Computed values

| formula | case | functional | remark | C_Q(¹⁷O) [MHz] |
|---|---|---|---|---|
| melt-quenched amorphous InGaZnO$_4$ (quench rate 270 K/ps) | O atom (bonded to 1 In, 1 Ga and 1 Zn; 2.79 Å from the defect) at interstitial H (charge +1; as a hydroxyl; nearest metals Zn at 2.4 Å, In at 2.6 Å, Ga at 2.6 Å, In at 2.8 Å and In at 2.9 Å) | HSE06 on r²SCAN geometries | such values missed their lab check; a learned potential made the glass | 5.54 |